Simulation summary

PBEsol gives La2Ir4GaSn3 (P-4m2) a heat of formation of -0.59 eV atom⁻¹. MS2 gives orthorhombic In₃ScZr₂ (No. 65) a DOS within ~0.2 eV of E_F of 0.768 states/eV per atom. HSE06 gives monoclinic Al₂AsGa₂N₂P (No. 8) (remark: doubtful: it includes the strain energy of another functional's geometry) a heat of formation of -0.49 eV atom⁻¹. HSE06 gives tetragonal FeO₄Sb (No. 109) a computed band gap of 2.86 eV.